Computed values

MnB2 (space group P6/mmm), Al substituting for B, 1 in 16 | PBEsol | lattice constant a: 3.059 Å | lattice constant c: 2.883 Å | average distance from the dopant site to its 3 nearest neighbors: 1.993 Å | relative variation of the volume per atom: 5.100 %
monoclinic IrNiO₄ (001) (space group P2/c), 5.0 Å film | PET-OMat-S (machine-learned potential) | surface energy γ: 1.09 J/m^2
rhombohedral Hf₂TiTe₆ (space group R3̄), neutral point defect Cuᵢ, 36-atom cell, from the pure elements | BEEF-vdW (remark: doubtful: it includes the strain energy of another functional's geometry) | defect formation enthalpy ΔH_f: 0.47 eV
WInO4 (space group Cmmm), (010) surface, 3.5 Å film | HSEsol | theoretical bandgap: 0.00 eV
monoclinic CsNaMgO₂ (001) (space group C2/c), 9.7 Å film | r²SCAN+rVV10 (remark: doubtful: it includes the strain energy of another functional's geometry) | surface energy γ: 0.87 J/m^2
NaInTiF6 (space group P312), Cl substituting for F, 1 in 18 | HSE06 | substitutional energy: 2.25 eV
cubic MnAl₁₂ (space group Im3̄) | PBEsol+SOC | N(E) within ~0.4 eV of E_F: 0.312 states/eV per atom
monoclinic Ga₄Al₂N₅P (space group Cm) | r2SCAN | lattice constant a: 12.13 Å | cell length b: 3.269 Å | lattice constant c: 7.765 Å
Pd3Al (space group I4/mcm), Sn substituting for Al, 1 in 8 | PET-OMat-S (machine-learned potential) | substitutional energy: 0.74 eV
trigonal Ag₃Cu₂Al₃ (space group P3m1), neutral point defect V_Cu (next to 3 Ag and 9 Cu), 32-atom cell, from the pure elements | MACE-MPA-0 (machine-learned potential) | defect formation enthalpy ΔH_f: 0.76 eV
orthorhombic SrAl₂Te₄ (space group Cccm), point defect Ge_Al, 1 in 8 | HSE06 | substitutional energy: 1.85 eV
hexagonal tricopper germanide (Cu₃Ge) (space group P6₃/mmc) | vdW-DF2 (remark: doubtful: it includes the strain energy of another functional's geometry) | ΔE_f: 0.24 eV per atom
MgCd2Sn2Se5 (space group R3m), (11-20) surface, 6.1 Å film | HSE06 (remark: doubtful) | theoretical E_g^dir: 0.541 eV
orthorhombic CoIn₂ (100) (space group Fddd), 7.7 Å film | HISS | N(E) within ~0.2 eV of E_F: 0.271 states/eV per atom | largest atomic spin magnetic moment: 1.892 Bohr magnetons
orthorhombic MgB₂C₂ (001) (space group Pnnm), 9.7 Å film | HSE06 | theoretical E_g^dir: 2.127 eV
orthorhombic SrPdSi₃ (space group Fmm2) | LDA | N(E) within ~0.4 eV of E_F: 0.321 states/eV per atom